With rev-vdW-DF2//r²SCAN+rVV10, we obtain for the etch step (*O)3Si(OH) + COF2(g) → (*O)3SiF + COF(OH)(g) (COF2 replacing OH) on OH-covered SiO2 (101) surface (α-cristobalite model) with 4.9 (Si-O)3Si-OH groups per nm² (A = 1.63 nm² per surface cell) (remark: not checked against measurements) a ΔE_ads before reaction (negative if bound) of -0.35 eV, a ΔE_rxn (separated reactants → separated products) of -0.69 eV, an energy of reaction from the isolated reactants to the adsorbed products, without desorption of -1.38 eV and an E_des of the gaseous product of 0.69 eV.
Calculations on a surface Ga atom (bonded to 4 O; 4.7 Å below the adsorbate-free surface's top heavy atom) beside the adsorbed product of the step O-Mg(C5H5)* + H2O → O-Mg(OH)* + CpH (earlier: MgCp2 binds at O-H and loses Cp as CpH) on amorphous InGaZnO4 with 6.9 OH per nm² (coverage 0.86 per nm²) with HSE06 ΔSCF on r²SCAN+rVV10 geometries (remark: its lab check passed, but had no case like this; one small patch, and a learned potential made the glass; the surface is metastable, as it has a lower form; the product may have lower forms) yield a XPS chemical shift of Ga 2p3/2 from the substrate component of -0.21 eV.